Calculated properties

With HSE06 hybrid DFT, we obtain for Al2InPAs2 (space group #119) (-1% [110] uniaxial strain) a computed E_g (direct) of 2.037 eV.

With r2SCAN meta-GGA, we obtain for AlIrZrMg (space group #216) a computed E_g (direct) of 1.705 eV.

Calculations on YAl3N4 (space group I-42m) (on the lattice of YGa3N4) with DD-r2SCANH+SOC yield a computed E_g (direct) of 4.733 eV.

Calculations on MoBiN3 (space group #63) (lattice fixed to that of YMoN3) with r2SCAN meta-GGA yield a computed E_g (direct) of 1.490 eV.

With HSE06 hybrid DFT, we obtain for ZnBeTe2 (space group #160) ((0001) in-plane biaxial strain of +1.5%) a computed E_g (direct) of 2.865 eV.

Calculations on GaInSb2 (space group #115) (applied [110]–[001] shear of +5.4%) with HSE06 hybrid DFT yield a computed E_g (direct) of 0.190 eV. When unstrained Ga0.5In0.5Sb (alloy, F-43m) is measured, the band gap is 0.43 eV.

With r2SCAN meta-GGA, we obtain for Cd4MgZnSe5Te (space group Cm) a computed E_g (direct) of 1.233 eV.

Calculations on Al2BP3 (space group #156) (+1% [0001] uniaxial strain) with GW (G0W0 from HSE06) yield a computed E_g (direct) of 2.485 eV.